trigonal LuS2Sc [P-3m1, no. 164]
functional: DFT-r2SCAN
volume: 18.9 Å³/atom

K4Mg4H3F9 [Pm-3n]
functional: DFT-r2SCAN
volume: 12.7 Å³/atom